Computed values

We ran hybrid DFT (HSE06) on KAgO (P4/nmm) and found that its calculated Eg is 1.2 eV.
We ran hybrid DFT (HSE06) on In6NP4As (R3) (+1% (0001) biaxial strain) and found that its calculated Eg is 0.5 eV.
We ran DFT (PBEsol) on RuPd (P-3m1) and found that its calculated Eg is 0.0 eV.
When La6Ge2SeS3 (C2) is calculated with hybrid DFT (HSE06), the calculated Eg is 0.0 eV.
Experiment gives unstrained CuGaSe2 (I-42d) a band gap of 1.69 eV (single crystal). We ran WC on chalcopyrite CuGaSe2 (uniaxial strain ε = +1.6% along [100]) (remark: doubtful: the gap is so narrow that the bands may be crossed or inverted) and found that its calculated Eg is 0.1 eV.
When CoIr3Sb4Se4 (R3) is calculated with hybrid DFT (HSE06), the calculated Eg is 1.6 eV.
We ran hybrid DFT (HSE06) on RaCaSe2 (R-3m) and found that its calculated Eg is 2.8 eV.
When BeHgS2 (R3m) is calculated with PBE0, the calculated Eg is 2.6 eV.
When NaAgCdSnO4 (I-4) is calculated with optB86b-vdW, the calculated Eg is 0.2 eV.
When MgRhCuGa (F-43m) is calculated with HSE12s, the calculated Eg is 0.0 eV.
We ran hybrid DFT (HSE06) on PdAuIn2 (P-3m1) and found that its calculated Eg is 0.0 eV.
When Mg2ZnC3N6 (C2/m) is calculated with GW (G0W0@PBE), the calculated Eg is 5.0 eV.